DFT results

crystal & space group & case & theory & remark & result \\
\hline
TaN & No. 187 & freestanding 2.94-nm-thick (11-20)-oriented thin film, thickness of 20 atomic planes & PBEsol on rescaled r²SCAN geometries & not checked against measurements & excess energy with respect to bulk at 0 K 0.158 eV per atom; excess energy normalized by the nominal surface area at 0 K 3.47 J/m^2 \\
Sn substituting for In near the a-Al2O3/a-In3GaZn2O8 interface & - & at a depth of 6.6 Å in amorphous In3GaZn2O8 from interface 1, 6-fold coordinated by O & HSE & one site in one model & total spin magnetic moment (q = +1) 0.00 Bohr magnetons; shortest bond distance from the Sn atom, to a neighbouring O, charge state +1 2.033 angstrom; q_IAO(Sn), charge state +1 1.71 e \\